DFT results

[DFT (PBE)] Zn5C2Te (space group P31m, no. 157), neutral C monovacancy (VC), under -2% of biaxial strain in the (0001) plane (on the ordered crystal's own axes), 24-atom cell, from the pure elements: defect formation energy = -0.08 eV
[LAK] GeSn3Si2N8 (space group C2), neutral Si-on-Sn antisite (site 2 of 2), 28-atom cell, from the pure elements (remark: doubtful: it includes the strain energy of another functional's geometry): defect formation energy = -3.37 eV
[DFT (PBE)] Si2GeSn (space group P3m1, no. 156), neutral Si monovacancy (VSi) (next to 1 Ge and 3 Sn), 36-atom cell, from the pure elements (remark: doubtful): defect formation energy = 1.00 eV
[DFT (PBEsol)] Zn2SSe (space group P3m1, no. 156), neutral S on the Zn site (SZn) (site 5 of 6), 36-atom cell, from the pure elements: defect formation energy = 3.75 eV
[PBEsol+D3] dilithium metasilicate (Li2SiO3) (space group Cmc21, no. 36), neutral interstitial O (O_i), 48-atom cell, from the pure elements (remark: doubtful: it includes the strain energy of another functional's geometry): defect formation energy = 1.62 eV
[DFT (PBE)] CaMgO2 (space group R-3m, no. 166), neutral Mg monovacancy (VMg), 28-atom cell, from the pure elements (remark: doubtful: it includes the strain energy of another functional's geometry): defect formation energy = 7.82 eV
[r2SCAN+SOC] AlZr2 (space group I4/mcm, no. 140), neutral C interstitial (C_i), 24-atom cell, Al-rich (remark: doubtful: it includes the strain energy of another functional's geometry): defect formation energy = -0.55 eV
[PET-OMAD-S (machine-learned potential)] Ti4Al2CN (space group P-3m1), neutral Al vacancy, 32-atom cell, from the pure elements: defect formation energy = 2.66 eV
[DFT (PBE)] RbK2CsI2Br2 (space group I-4m2, no. 119), neutral K monovacancy (VK) (next to 4 Br and 2 I), 32-atom cell, from the pure elements: defect formation energy = 4.19 eV
[PET-MAD-S 1.6 (machine-learned potential)] ditantalum pentoxide (Ta2O5) (space group Cm, no. 8), neutral O monovacancy (VO) (site 11 of 11), 42-atom cell, Ta-rich: defect formation energy = 0.84 eV
[PBE+D3] Ga8Se7S (space group P1, no. 1), neutral Ga monovacancy (VGa) (site 7 of 8), 32-atom cell, from the pure elements (remark: doubtful: it includes the strain energy of another functional's geometry): defect formation energy = 2.28 eV
[DFT-LDA] WTaS4 (space group P-6m2, no. 187), neutral S monovacancy (VS) (next to 3 Ta), 24-atom cell, from the pure elements (remark: doubtful: it includes the strain energy of another functional's geometry): defect formation energy = 3.03 eV
[PBE+D3(BJ)] WMoS2Te2 (space group P3m1), neutral Mo-on-W antisite, 24-atom cell, from the pure elements: defect formation energy = -0.43 eV
[DFT (PBEsol)] InGa3As2Sb2 (space group Amm2), neutral Sb-on-As antisite, 32-atom cell, from the pure elements (remark: doubtful: it includes the strain energy of another functional's geometry): defect formation energy = 0.11 eV
[SevenNet-0 (machine-learned potential)] rutile iridium(IV) oxide, neutral O monovacancy (VO), 24-atom cell, O-rich: defect formation energy = 3.14 eV
[DFT-LDA] Mo2Se3Te (space group P3m1), neutral Te-on-Se antisite (site 3 of 3), 24-atom cell, from the pure elements: defect formation energy = 0.75 eV
[r2SCAN+rVV10] V2Zr2GeSi (space group P4mm, no. 99), neutral Ge monovacancy (v_Ge), 24-atom cell, from the pure elements: defect formation energy = 4.54 eV
[DFT-LDA] Ni3Pt4Fe (space group P-4m2, no. 115), neutral Fe monovacancy (VFe), 32-atom cell, from the pure elements: defect formation energy = 1.47 eV
[PET-OMat-S (machine-learned potential)] Ge3Si3C2 (space group P3m1), neutral Si-on-Ge antisite (next to 1 Ge and 3 Si), 32-atom cell, from the pure elements: defect formation energy = -0.24 eV
[r2SCAN meta-GGA] orthorhombic magnesium silicon nitride (space group Pna21, no. 33), neutral Si monovacancy (VSi), 32-atom cell, from the pure elements (remark: doubtful: it includes the strain energy of another functional's geometry): defect formation energy = 11.53 eV
[MACE-MPA-0 (machine-learned potential)] Ga3Al2As4Sb (space group Cm), neutral Al vacancy (next to 4 As), 30-atom cell, from the pure elements: defect formation energy = 3.20 eV
[BLYP] NbSiC2 (space group P63mc, no. 186), neutral O interstitial (O_i), 32-atom cell, from the pure elements (remark: doubtful: it includes the strain energy of another functional's geometry): defect formation energy = -1.20 eV
[r2SCAN+rVV10] Mo3WSeTe7 (space group P3m1, no. 156), neutral W on the Mo site (WMo) (site 3 of 3), 36-atom cell, from the pure elements: defect formation energy = 0.54 eV
[PW91] SnSiGe2 (space group Pm, no. 6), neutral interstitial Si (Si_i), 24-atom cell, from the pure elements (remark: doubtful: it includes the strain energy of another functional's geometry): defect formation energy = 2.78 eV